NbLiCu4 in #216 by PET-OMat-S (machine-learned potential) (remark: without LO-TO splitting) -> maximum zone-center phonon frequency (no LO-TO splitting) 354 1/cm